First-principles data

HSE06 on r2SCAN geometries run on amorphous InGaZnO4 of low density (5.24 g/cm³), In atom (bonded to 6 O at 2.09 to 2.41 Å), defect-free, quenched sample 7 (remark: such values missed their lab check, which had only other elements; a learned potential made the glass) finished: C_Q (e²qQ/h) of ¹¹⁵In = -225 MHz
HSE06 ΔSCF on r2SCAN geometries run on α-quartz O2Si, F-on-O substitution paired with an As-on-Si substitution, charge -2, atom: F with 1 Si at 1.74 Å, part of the defect (remark: such values missed their lab check, which had only other elements) finished: F 1s core-level binding energy shift relative to substitutional F on the O site in charge state +1 = -7.76 eV